intermediate in the aqueous cleavage of the Si-C bond of SiF3-CH2Cl (a cluster model of a low-k film, as made or after a plasma) by acid hydrolysis with H3O⁺, 3 further explicit waters, etchant at 1 mol/L, associative path; at this point: adduct | ωB97M-V/SMD//B3LYP-D4 | Si-C Wiberg bond order (bond to the leaving group) 0.73 | intrinsic atomic orbital charge on the central Si 1.93 e | intrinsic atomic orbital charge on the leaving C -0.71 e | Si-O Wiberg bond order (new bond) 0.65